orthorhombic C1 Mn4 Os1 Tc1 Zn2 (#47) by r²SCAN with spin-orbit coupling in second variation → orbital moment of the most magnetic atom in r2SCAN -0.001 μB
trigonal C2 Fe9 (#150) by r²SCAN with spin-orbit coupling in second variation → orbital moment of the most magnetic atom in r2SCAN 0.067 μB
MnPo2 (R-3m) by r²SCAN with spin-orbit coupling in second variation → orbital moment of the most magnetic atom in r2SCAN 0.135 μB
orthorhombic Ir5 Mn7 (#47) by r²SCAN with spin-orbit coupling in second variation → orbital moment of the most magnetic atom in r2SCAN 0.047 μB
orthorhombic B1 Fe1 W1 (#62) by r²SCAN with spin-orbit coupling in second variation → orbital moment of the most magnetic atom in r2SCAN 0.111 μB
tetragonal Fe2 Ni1 (#139) by r²SCAN with spin-orbit coupling in second variation → orbital moment of the most magnetic atom in r2SCAN 0.044 μB
tetragonal C1 Fe4 (#139) by r²SCAN with spin-orbit coupling in second variation → orbital moment of the most magnetic atom in r2SCAN 0.050 μB
fct CoPt by r²SCAN with spin-orbit coupling in second variation → orbital moment of the most magnetic atom in r2SCAN 0.101 μB
orthorhombic Fe1 Ni1 (#51) by r²SCAN with spin-orbit coupling in second variation → orbital moment of the most magnetic atom in r2SCAN 0.051 μB
orthorhombic Fe5 P3 W1 (#38) by r²SCAN with spin-orbit coupling in second variation → orbital moment of the most magnetic atom in r2SCAN 0.050 μB
Cr3SnS8 (R-3m) by r²SCAN with spin-orbit coupling in second variation → orbital moment of the most magnetic atom in r2SCAN -0.030 μB
orthorhombic Al2 B2 Co3 (#65) by r²SCAN with spin-orbit coupling in second variation → orbital moment of the most magnetic atom in r2SCAN 0.025 μB
trigonal Cr2 Cs1 O6 Os1 (#149) by r²SCAN with spin-orbit coupling in second variation → orbital moment of the most magnetic atom in r2SCAN -0.025 μB
tetragonal Fe3 Pd2 Pt1 (#123) by r²SCAN with spin-orbit coupling in second variation → orbital moment of the most magnetic atom in r2SCAN 0.054 μB
Fe2OsAl (P42/mmc) by r²SCAN with spin-orbit coupling in second variation → orbital moment of the most magnetic atom in r2SCAN 0.079 μB
Co2B (Fddd) by r²SCAN with spin-orbit coupling in second variation → orbital moment of the most magnetic atom in r2SCAN 0.046 μB